Calculated properties

[r²SCAN] Zn(OH)2 in P212121: density = 3.15 g/cm³, energy above competing phases = -1 meV/atom, cohesive energy = 3.65 eV/atom [measured: density 3.053 g/cm³ (ε)]
[r2SCAN+D4] ThSbCl in P4/nmm, No. 129: density = 8.00 g/cm³, states at Fermi level = 0.109 per eV per atom